Computed values

Crystal & Symmetry & System & Functional & Remark & Magnetic moment [μ_B/atom] & observed \\
\hline
TiNb2Mn3 & P4/mmm & -0.5% uniaxial strain along [100] & GGA-PBEsol & - & 0.04 & - \\
Fe₃Co₄Ge & P4/mmm & at a pressure of 8 GPa & rev-vdW-DF2 & - & 1.76 & - \\
ilmenite-type MnNiO₃ & R3̄ & - & MGGAC & - & 0.20 & saturation moment per atom 0.152 μB (0 K) \\
VFeSb & P6₃/mmc & under uniaxial strain of +3% in the [11̄00] direction & WC & doubtful & 0.00 & - \\
Na2RuCl6 & R-3 & on the lattice of Na2RuBr6 & r2SCAN+rVV10 & - & 0.22 & - \\
FeBe3 & P4/mmm & - & HSE & not the ground state; doubtful: it relaxed to a cell whose proportions differ from the given one's by over 8% & 0.00 & - \\
Ni₃In & P6₃/mmc & under uniaxial strain of -1.6% in the [11̄00] direction & WC & - & 0.13 & - \\
Cd2MnS3 & P63mc & - & PBEsol+U+SOC & not the ground state & 0.83 & - \\
Mn2OsSi & Pmmm & -1.2% biaxial strain in the (100) plane & PBEsol+SOC & doubtful & 0.51 & - \\
MnMo3S8 & R-3m & - & rVV10 & - & 0.16 & - \\
TiVTa₂O₈ & Imm2 & - & r²SCAN & - & 0.25 & - \\
TbOF & P4/nmm & - & HLE17 & - & 2.00 & - \\